Calculated properties

At the r2SCAN+rVV10//rev-vdW-DF2 level, the decomposition of SiH$_{2}$Cl$_{2}$* to SiHCl$_{2}$* + H* over silicon-terminated Mo$_{3}$Si(110) with preadsorbed fluorine (14.8 atoms/nm²) (in-plane cell area 1.35 nm²) (remark: not checked against measurements; the surface itself rearranges; the layer rearranges into a lower form than its reference; it may split as it lands; the layer rearranges into a higher form than its reference, and a lower one may exist; the layer has a lower arrangement that the search missed; may include a further rebuilding of the surface) shows a reaction energy (each species adsorbed separately) of -0.41 eV.
At the r2SCAN-D4//ωB97X-D3(BJ) level, the gas-phase reaction MoCp2 + Si(OH)2(OSiH3)2 → MoH(OSi(OH)(OSiH3)2)Cp2 (second reactant: a molecular model of a geminal silanol; surface modeled: silica) (remark: not checked against measurements) shows a reaction enthalpy at 298 K of -139.3 kJ/mol.
At the DD-RSH-CAM level, Ir replacing Al (Ir$_{Al}$) in monoclinic Al$_{7}$N$_{8}$Sc in Cm (ordered alloy, Wyckoff position 2a, coordinated by 4 N at an average distance of 1.91 Å) shows a distance from the Ir atom to its nearest neighbour, N (charge 0) of 2.01 Å, a displacement of the Ir atom from the lattice site (charge 0) of 0.42 Å, a distance from the Ir atom to its nearest neighbour, N (charge -1) of 2.14 Å, a displacement of the Ir atom from the lattice site (charge -1) of 0.18 Å, a distance from the Ir atom to its nearest neighbour, N (charge -2) of 2.07 Å and a displacement of the Ir atom from the lattice site (charge -2) of 0.44 Å.
At the r²SCAN level, Cl_Si at the coincidence-site interface between C54 TiSi$_{2}$(001) and bcc-Ta(110) (one solute per 1.18 nm² of interface, 6:15 commensurate surface cells, twist angle 10.7°, in-plane strains of 1.6% and 0.2% in Ta, axes chosen so that a < b < c) (remark: this method missed its lab check; an idealized interface, with no sites tried inside the Ta; the conductor would break within itself first) shows a Rice-Wang change in the work of separation per solute atom (negative if embrittling) (solute on the Ta fracture surface) of -3.34 eV and a change in the work of separation per area (solute on the Ta fracture surface) of -0.45 J/m².